{"formula": "hexagonal LiBeSb", "sg": "P6₃mc, no. 186", "xc": "HSE06, on the structure from r²SCAN", "high-frequency dielectric constant (HSE06)": 11.51}